When HfMo3N4 (P2/m) is calculated with PBE, the lattice parameter a is 5.002 Å, the length of lattice vector b is 2.927 Å, the cell parameter along the c axis is 5.747 Å, the ρ is 10.31 g/cm3, the mean distance to the closest neighbouring atom is 2.195 Å and the conventional-cell β is 90.20 °. When SnZnO2 (Pm) is calculated with PBE+D3(BJ), the lattice parameter a is 4.780 Å, the length of lattice vector b is 3.376 Å, the cell parameter along the c axis is 11.07 Å, the ρ is 6.036 g/cm3, the mean distance to the closest neighbouring atom is 2.073 Å and the conventional-cell β is 93.30 °. We ran PBEsol on ordered Mn2Ga0.5Al0.5B2 (Cmmm) and found that its lattice parameter a is 2.882 Å, its length of lattice vector b is 11.01 Å, its cell parameter along the c axis is 5.601 Å, its ρ is 6.719 g/cm3 and its mean distance to the closest neighbouring atom is 1.993 Å. We ran PBE on ordered Cd0.5Zn0.5Te (Pmm2) (biaxial ε∥ = +1%, (001) plane) and found that its lattice parameter a is 4.557 Å, its length of lattice vector b is 4.557 Å, its cell parameter along the c axis is 19.09 Å, its ρ is 5.442 g/cm3, its mean distance to the closest neighbouring atom is 2.755 Å and its smallest first-neighbour distance of tellurium is 2.707 Å. We ran PBE on ordered Ge0.125Si0.875C (P3m1) (uniaxial strain ε = -1.5% along [0001]) and found that its lattice parameter a is 3.117 Å, its cell parameter along the c axis is 20.10 Å, its ρ is 3.587 g/cm3, its mean distance to the closest neighbouring atom is 1.886 Å, its smallest first-neighbour distance of silicon is 1.875 Å and its maximum first-shell bond length around silicon is 1.901 Å. We ran PBE+D3(BJ) on BiSbSTe2 (R3m) (biaxial ε∥ = +2%, (0001) plane) and found that its lattice parameter a is 4.281 Å, its cell parameter along the c axis is 28.26 Å, its ρ is 6.865 g/cm3, its mean distance to the closest neighbouring atom is 2.945 Å, its smallest first-neighbour distance of bismuth is 3.041 Å and its maximum first-shell bond length around bismuth is 3.291 Å. We ran PBE on PdAgAl4 (R-3m) (pressure: 7.5 GPa) and found that its lattice parameter a is 4.155 Å, its cell parameter along the c axis is 20.52 Å, its ρ is 5.232 g/cm3, its mean distance to the closest neighbouring atom is 2.517 Å and its avg. NN distance at the Ag site (8 neighbors) is 2.585 Å. We ran PBEsol on DyFeCo4 (P-6m2) and found that its lattice parameter a is 4.822 Å, its cell parameter along the c axis is 3.914 Å, its ρ is 9.564 g/cm3, its mean distance to the closest neighbouring atom is 2.462 Å, its smallest first-neighbour distance of cobalt is 2.395 Å and its maximum first-shell bond length around cobalt is 2.428 Å.